Pt₄SiGe₃ [Pm] (-3.6% (001) biaxial strain, out-of-plane dimension fixed) was studied in DFT-PBEsol, where its electronic DOS in a window of about ±0.2 eV centered on the Fermi energy equals 0.444 states/eV per atom.
Within DFT-PBE, the niobium ruthenium oxide NbRuO₄ [Cmmm] (remark: doubtful: it includes the strain energy of another functional's geometry) is found to have a ΔE_f of -1.81 eV/atom.